First-principles data

formula, case, theory, remark, result
hydrogen solute at the Σ3[1-10](111) symmetrical tilt grain boundary in body-centered cubic molybdenum, 0.69 nm² per solute atom, r²SCAN, only its sign was checked against measurements, Rice-Wang change in the work of separation per solute atom (negative if embrittling) (solute at its most stable site on either fracture surface) -0.31 eV; change in the work of separation per area (solute at its most stable site on either fracture surface) -0.07 J/m²
Ta at the Cu(111)/TiN(111) coincidence interface with Ti-terminated TiN, "0.66 nm² of interface per solute atom, surface cell ratio 4:3, relative rotation 30°, residual TiN strain -2.4% / -2.4%", RPBE, "the same calculation in r2SCAN missed its lab check; an idealized interface, with no sites tried inside the TiN; the conductor would break within itself first", Rice-Wang change in the work of separation per solute atom (negative if embrittling) (solute on the TiN fracture surface) 1.51 eV
B at the coincidence interface of Rh(111) with bcc Ta(110), "one solute atom per 0.75 nm², matched at 6:5 surface cells, rotated by 19.5°, Ta strained by -0.4% and -2.4%", RPBE, "the same calculation in r2SCAN missed its lab check; an idealized interface, with no sites tried inside the Ta; the conductor would break within itself first", Rice-Wang change in the work of separation per solute atom (negative if embrittling) (solute on the Rh fracture surface) -0.01 eV
Cl at the fcc Ir Σ9 (221)[1-10] symmetric tilt GB, 0.89 nm² per solute atom, GGA-PBEsol, only its sign in r2SCAN was checked against measurements, Rice-Wang change in the work of separation per solute atom (negative if embrittling) (solute at its most stable site on either fracture surface) -4.78 eV
In-doped (10-12)[1-210] symmetric tilt GB in hcp Ru, 0.69 nm² per solute atom, r²SCAN, only its sign was checked against measurements, Rice-Wang change in the work of separation per solute atom (negative if embrittling) (solute left where the cleavage finds it) -0.76 eV; change in the work of separation per area (solute left where the cleavage finds it) -0.18 J/m²
Co at the fcc Cu Σ17(410)[001] symmetric tilt grain boundary, 0.79 nm² per solute atom, r²SCAN, only its sign was checked against measurements, Rice-Wang change in the work of separation per solute atom (negative if embrittling) (solute at its most stable site on either fracture surface) 0.13 eV; change in the work of separation per area (solute at its most stable site on either fracture surface) 0.03 J/m²
interstitial N at the coincidence interface of Si-terminated NiSi2(111) with Ti-terminated TiN(111), "0.88 nm² of interface per solute atom, surface cell ratio 7:12, relative rotation 10.9°, residual TiN strain -2.8% / -2.8%", RPBE, "the same calculation in r2SCAN missed its lab check; an idealized interface, with no sites tried inside the TiN; the conductor would break within itself first", Rice-Wang change in the work of separation per solute atom (negative if embrittling) (solute on the NiSi2 fracture surface) 1.30 eV
"substitutional B on Si sites at the WSi₂(110)/TaN(0001) interface (tetragonal WSi₂, Ta-terminated WC-type TaN)", "0.71 nm² of interface per solute atom, surface cell ratio 4:9, relative rotation 0.2°, residual TaN strain 3.1% / 2.3%", r²SCAN, "this method missed its lab check; an idealized interface, with no sites tried inside the TaN; the host has moments that may be an artifact; the conductor would break within itself first", Rice-Wang change in the work of separation per solute atom (negative if embrittling) (solute on the TaN fracture surface) 0.33 eV; change in the work of separation per area (solute on the TaN fracture surface) 0.07 J/m²